BiZn4Sb7O16 in No. 6 was studied in r2SCAN+rVV10, where its ρ_calc equals 6.14 g cm⁻³, its E_hull (compound itself excluded from the hull) equals 10 meV/atom and its cohesive energy equals 4.16 eV/atom.

Within DFT (r2SCAN), Ti2Nb3Co4CuGe4Si in No. 119 is found to have a shear modulus of 101 GPa and a Young's modulus E of 255 GPa.